Q: What does HSE06+BSE give for Mg2SnO4 in No. 55?
A: The n_BSE(589 nm) is 1.894.

Q: What does DFT-PBEsol give for ZnBiP in No. 24?
A: The heat of formation is 0.05 eV atom⁻¹.

Task: estimate the TM result for Sc2SiGeSe6 in No. 146 (-1.5% isotropic strain within the (0001) plane).
Answer: calculated E_g (direct) 1.338 eV

Task: estimate the r2SCAN+D3(BJ) result for W3MoS3Se5 in No. 156 (under 1.5 GPa pressure).
Answer: unit cell dimension a 3.233 Å, cell length c 25.11 Å, density 8.320 g cm⁻³, average nearest-neighbor distance ⟨d_NN⟩ 2.462 Å, shortest W–X distance (X in the first shell) 2.409 Å and maximum distance from W to its first-shell neighbors 2.520 Å

Q: What does hybrid DFT (HSE06) give for AgHg2Ga in No. 160?
A: The min. optical phonon freq. at Γ (imag. as negative) is 34.58 1/cm.

Q: What does r2SCAN+SOC give for Al3Ga2PAs4 in No. 44?
A: The heat of formation is -0.58 eV atom⁻¹.

Task: estimate the DFT (r2SCAN) result for CaGeN in No. 129.
Answer: mean density of states in a window of roughly ±0.2 eV centred on E_F 0.167 states/eV per atom

Q: What does r2SCANh give for ordered Sn0.6Si0.3Ge0.1 in No. 160 (+0.5% uniaxial deformation along [11-20])?
A: The strain energy E_s is 0.269 meV/atom and the uniaxial tensile stress (negative in compression) is 0.597 GPa.